Calculated properties

Si7C (P3m1) (-1.6% uniaxial strain along [11-20]) was studied in PET-MAD-S 1.6 (machine-learned potential), where its volume equals 17.4 Å³/atom. Within PBE+D3(BJ), Bi1 Sb3 Te6 (R3m) (+0.75% equibiaxial strain in (0001)) is found to have a volume of 32.2 Å³/atom.